First-principles data

Within DFT-HSE06, cubic TiNbZn4 (F-43m) is found to have a density of states within about 0.4 eV of the Fermi level of 0.761 states/eV per atom. Within DFT-r2SCAN, a V_Hf× center (11-fold site) in hexagonal Hf6GaBi2 (P-62m) (simulation box of 27 atoms) is found to have a density of states within about 0.4 eV of the Fermi level of 0.493 states/eV per atom.